DFT results

pristine tungsten (110) substrate, N atom (bonded to 2 C and Si) of intact adsorbed SiH3(NiPr2), 0.88 nm⁻² coverage
functional: RPBE ΔSCF on r2SCAN+rVV10 geometries
remark: not checked against measurements; partly dissociated, with a bond stretched by over 18%; at best metastable, as a reacted form is lower
vacuum-referenced N 1s BE shift (adsorbate-free substrate's work function added) from the gas-phase SiH₃(NiPr₂) value for N with bonds to 2 C and Si: -0.85 eV

Ga₂O₃ in the amorphous state, Ga atom (bonded to 4 O; 3.37 Å from the defect) at an O vacancy holding one H (charge -1; as H on metal; the missing O was bonded to 3 Ga; nearest metals Ga at 1.6 Å, Ga at 1.9 Å, Ga at 2.1 Å, Ga at 3.2 Å and Ga at 3.4 Å)
functional: r²SCAN
remark: such values missed their lab check; a learned potential made the glass; metals trap two of the electrons; the sign means little, as η is near 1
⁷¹Ga C_Q: -11.9 MHz
asymmetry η_Q of the quadrupole coupling tensor: 0.98